Calculations on C replacing Si at a stacking fault with (110) fault plane in Si2 W1 (space group I4/mmm, no. 139) (R = 1/4[1-11]) with r²SCAN yield a net atomic charge of C from Bader analysis, site nearest the fault plane of -1.48 e, a nearest-neighbour distance of C at the site closest to the fault plane of 2.074 Å, a Bader charge of C far from the fault of -1.34 e, a distance between C and its closest neighboring atom, far from the fault of 2.07 Å and a defect relaxation volume away from the fault, in the bulk-like region of -3.5 Å3. With r2SCAN on r2SCAN+rVV10 geometries, we obtain for a C atom (in C6H18N3Sn; bonded to 3 H and N; one of 6 alike) of reacted Sn(NMe2)4 (split into C6H18N3Sn (on Co and Si) and C2H6N (on Si)) on adsorbate-free CoSi2(111) cut to expose an intact Si-Co-Si sandwich layer (adsorbate coverage of 0.91 per nm²) (remark: other products may be lower) a C Bader charge (ground state) of 0.29 e, a Bader charge of C with the core hole (hole charge included) of -0.81 e, a change in adsorbate Bader electron population from the ground state to the core-hole state (overestimates electron transfer) of 0.54 and a range (max − min) of C 1s shifts over like atoms in the initial-state approximation of 0.27 eV.